- MoTaS4 (P-6m2), neutral S vacancy (next to 3 Mo), 24-atom cell: DFT (PBE) electronic density of states near the Fermi level (within about 0.4 eV) 0.443 states/eV per atom
- TaWMoN3 (P3m1), Zr substituting for W, 1 in 4: DFT (PBEsol) electronic density of states near the Fermi level (within about 0.4 eV) 0.381 states/eV per atom
- orthorhombic Pd4Au3Ag2In3 (#44), substitutional mercury impurity at the indium site (next to 3 Ag, 4 Au and 5 Pd), 16.7% Hg-doped: DFT (PBE) electronic density of states near the Fermi level (within about 0.4 eV) 0.337 states/eV per atom
- trigonal TaMoN2 (#164), substitutional phosphorus impurity at the nitrogen site (site 2 of 2), 4.17% P-doped: DFT (PBE) electronic density of states near the Fermi level (within about 0.4 eV) 0.419 states/eV per atom